DFT results

compound & space group & functional & energy of formation [eV/atom] \\
\hline
rhombohedral scandium cobalt boride Sc$_{3}$Co$_{7}$B$_{2}$ & R$\bar{3}$m, rhombohedral & DFT (r2SCAN) & -0.34 \\
LaCuGe2 & Cmcm & DFT (r2SCAN) & -0.68 \\
orthorhombic tantalum nickel sulfide Ta$_{2}$Ni$_{3}$S$_{8}$ & Pbam, orthorhombic & DFT (r2SCAN) & -0.87 \\
tetragonal zinc indium tin phosphide ZnIn$_{2}$SnP$_{4}$ & I$\bar{4}$2m, tetragonal & hybrid DFT (HSE06) & -0.29 \\